InPuBr4 in C2/c was studied in r²SCAN+rVV10 shifted to the HSE06 gap, where its calculated E_onset − E_g equals 0.29 eV, its direct optical absorption onset E_onset at 10 μm⁻¹ equals 4.83 eV, its absorption coefficient at 589 nm from direct transitions equals 0.00 per μm and its photovoltaic efficiency limit of a 0.5 μm film from direct optical transitions equals 8.0 %.

Within r²SCAN+rVV10 shifted to the HSE06 gap, Tl3NpPu2Te6 in C2/m is found to have a calculated E_onset − E_g of 0.18 eV, a direct optical absorption onset E_onset at 10 μm⁻¹ of 2.63 eV, an absorption coefficient at 589 nm from direct transitions of 3.9 per μm and a photovoltaic efficiency limit of a 0.5 μm film from direct optical transitions of 26.9 %.